Computed values

## Fe2CoPd (P4/mmm, #123)
LDA results
total magnetic moment per atom: 1.87 Bohr magnetons per atom

## Hf3ZrC2N2 (Pm, #6), uniaxial [001] strain of -0.5%
PBEsol results
volume per atom: 11.9 Å³/atom